Compound	Symmetry	Case	Theory	Density of states N(E) averaged over approximately EF ± 0.2 eV [states/eV per atom]
A15 V3Ge	Pm-3n, no. 223	uniaxial strain ε = +1% along [111]	AM05	1.540